formula  space group  theory  result
BeTa₂  I4/mcm  r2SCAN  density 13.92 g cm⁻³; E_compound − E_competing phases -16 meV/atom; cohesive energy per atom 6.76 eV/atom; N(E_F) 0.58 per eV per atom
BeNa₂₄Te₇F₁₂  P4̄3m  HSE06  HSE06 bulk modulus 33 GPa; HSE06 shear modulus G 22 GPa; elastic modulus E at the HSE06 level 53 GPa